Computed values

At the r2SCAN level, Na₁₂Nb₄O₁₇(021) [Cm] shows a surface energy σ of 0.39 J/m^2. According to r2SCAN+rVV10, HgGe20Sb3I3 [Pm-3n] has a bulk modulus of 67 GPa. According to r2SCAN, AlPt₂Sr₂ [P3₁21] has a formation energy of -0.95 eV/atom. According to r2SCAN, SrLu2O4 [Pnma] has a shear modulus of 78 GPa and a Young's modulus of 196 GPa. According to r2SCAN+D4, bismuth oxytelluride(103) [I4/mmm] has a surface energy σ of 0.57 J/m^2. At the r2SCAN level, CaSm4CdNi2O12 [P-1] (remark: 4f levels left out) shows a theoretical bandgap energy of 1.44 eV. According to HSE06, Rb2CaSbO3F3 [R3m] has a theoretical minimum vertical gap between the valence and conduction bands of 4.58 eV and a theoretical band gap with SOC of 4.58 eV. According to r2SCAN, dinickel germanide [C2/m] has a crystallographic density D_x of 8.91 g/cc, a cohesive energy of 4.59 eV/atom and an electronic DOS g(E_F) of 0.672 per eV per atom.